{"formula": "zinc blende GeSi", "sg": "F-43m", "case": "Cd_Si, modeled as ordered, charge state q = -2, no phonon scattering by electrons or holes", "xc": "PBEsol (partly with r2SCAN force constants) + T-matrix and Boltzmann transport", "remark": "the same calculation in r2SCAN missed its lab check on dopants that give free carriers; the real, disordered material conducts heat much less well", "threshold defect concentration (lowering the lattice thermal conductivity at 300 K by 10%) [cm⁻³]": 9.5e+17, "threshold defect concentration (lowering the lattice thermal conductivity at 300 K by 50%) [cm⁻³]": 3.4e+19}
{"formula": "rutile SnO2", "sg": "P4_2/mnm", "case": "Tc_Sn, charge +1, spin 1, about C2h symmetry, nucleus: Tc with 6 O at 1.94 to 1.99 Å, part of the defect and with the most spin", "xc": "r2SCAN on HSE06 geometries", "remark": "transition-metal guests' couplings missed their lab check; the orbital term is left out, and may be large", "isotropic ⁹⁹Tc hyperfine coupling a [MHz]": -296, "axial ⁹⁹Tc hyperfine coupling b (A∥ = a + 2b) [MHz]": 53.7}